First-principles data

The reaction Si-OH + CH3OH → Si-OCH3 + H2O of one molecule with one Si-OH bond in amorphous SiO2 with one OH group to six Si (modelled as Si36O75H6) (at one 1.61 Å bond picked as typical, with the attacked Si bonded to 4 O, and the leaving O to 1 H and 1 Si at an angle of 123° to the bond) was studied in r²SCAN on r²SCAN+rVV10 geometries (remark: barely checked against measurements; the glass is a bond-switching model; probably about 0.2 eV too low, to judge by coupled cluster on molecules), where its barrier height ΔE‡ relative to the infinitely separated molecule and glass equals 1.37 eV.
The reaction Si-O + H2S → Si-SH + H-O of one molecule with one Si-O bond in borophosphosilicate glass (BPSG) with 3 B and 2 P atoms per 14 Si atoms (Si28B6P4O75 cell) (at one 1.66 Å bond in a linkage with Si–O–P angle 123°, chosen for a low saddle-point energy, nearest neighbours 4 O for the attacked Si and 1 P plus 1 Si for the leaving O) was studied in rev-vdW-DF2 on r²SCAN+rVV10 geometries (remark: barely checked against measurements; the glass is a bond-switching model; other bonds change too; probably about 0.2 eV too low, to judge by coupled cluster on molecules; includes a lasting rearrangement of the glass), where its barrier height ΔE‡ relative to the infinitely separated molecule and glass equals 0.88 eV.
Within r²SCAN+rVV10, the etch step (*N)2SiF2 + HCl(g) → (*N)SiClF2 + *NH (HCl breaking the Si-N back bond; once the site has reacted with 1 HF) on amorphous Si3N4 with 4.3 NH2 and 4.3 NH per nm² (at the Si that starts bonded to F at 1.59, F at 1.60, N at 1.71 and N at 1.73 Å, whose 1.71 Å bond breaks, 1.16 nm² cell) (remark: this method missed its lab check on barriers; a higher saddle may lie on the way; its edge-sharing tetrahedra may be unusually reactive; one patch of a glass that a learned potential made; one site of one small amorphous model; the saddle covers only a later part of the step; the saddle may be that of another motion; the surface is metastable, as it has a lower form) is found to have a relative TS energy (separated reactants = 0) of 0.52 eV.
Within r²SCAN on r²SCAN+rVV10 geometries, the reaction B-O + H2 → B-H + H-O of one molecule with one B-O bond in Si30B8O72 model of borosilicate glass with four B for every 15 Si (at a single typical bond 1.36 Å long, where the attacked boron has 3 B–O bonds and the leaving oxygen has 1 O–B and 1 O–Si bonds 125° apart) (remark: barely checked against measurements; the glass is a bond-switching model; probably about 0.2 eV too low, to judge by coupled cluster on molecules; the attacked bond doesn't fully break) is found to have a barrier height ΔE‡ relative to the infinitely separated molecule and glass of 2.13 eV and an Ea (from the molecule's lowest state next to the bond) of 2.17 eV.
The reaction B-C + CH3OH → B-OCH3 + H-C of one molecule with one B-C bond in amorphous SiBCN (hydrogen content 8 at.%, cell composition Si28B24N54C8H10) (lowest value found among bonds of this type) was studied in r²SCAN+rVV10 (remark: barely checked against measurements; the glass is a bond-switching model; this glass's gap and easiest reactions may be those of defects; probably about 0.2 eV too low, to judge by coupled cluster on molecules; the molecule may have easier ways to react), where its barrier height ΔE‡ relative to the infinitely separated molecule and glass equals 0.82 eV.
Within rev-vdW-DF2 on r²SCAN+rVV10 geometries, the reaction Si-H + NH3 → Si-NH2 + H2 of one molecule with one Si-H bond in hydrogenated amorphous silicon, with 10% H (modelled as H12Si108) (at one 1.5 Å bond picked as typical, with the attacked Si bonded to H at 1.50, Si at 2.35, Si at 2.36 and Si at 2.36 Å, and the leaving H to 1 Si) (remark: barely checked against measurements; a learned potential made the glass; some cells of the glass have a lower form; probably about 0.2 eV too low, to judge by coupled cluster on molecules; the highest of 2 saddles) is found to have a barrier height ΔE‡ relative to the infinitely separated molecule and glass of 1.51 eV.
The reaction Si-O + H2 → Si-H + H-O of one molecule with one Si-O bond in Al2SiO5 glass (3 typical bonds, averaged) was studied in rev-vdW-DF2 on r²SCAN+rVV10 geometries (remark: barely checked against measurements; a learned potential made the glass; probably about 0.2 eV too low, to judge by coupled cluster on molecules; the search is unsure in glasses with a metal; at some sites the attacked bond doesn't fully break), where its barrier height ΔE‡ relative to the infinitely separated molecule and glass equals 2.70 eV and its Ea (from the molecule's lowest state next to the bond) equals 2.59 eV.
Within r²SCAN+rVV10, the reaction Zr-O + H2 → Zr-H + H-O of one molecule with one Zr-O bond in Zr2Al2O7 glass (one reaction site selected for a low transition state, bond length 2.12 Å, 6 O on the attacked Zr, 2 Al and 1 Zr on the leaving O, angles to that bond at O of 108° and 130°) (remark: barely checked against measurements; a learned potential made the glass; probably about 0.2 eV too low, to judge by coupled cluster on molecules; the search is unsure in glasses with a metal; the attacked bond doesn't fully break) is found to have a barrier height ΔE‡ relative to the infinitely separated molecule and glass of 1.15 eV and an Ea (from the molecule's lowest state next to the bond) of 0.78 eV.
The reaction Si-C + H2S → Si-SH + H-C of one molecule with one Si-C bond in amorphous SiOCN with 11% H (modelled as Si40O40N18C10H14) (mean over 3 typical bonds) was studied in r²SCAN+rVV10 (remark: barely checked against measurements; the glass is a bond-switching model; probably about 0.2 eV too low, to judge by coupled cluster on molecules; many such bonds gave no path), where its barrier height ΔE‡ relative to the infinitely separated molecule and glass equals 2.46 eV and its Ea (from the molecule's lowest state next to the bond) equals 2.67 eV.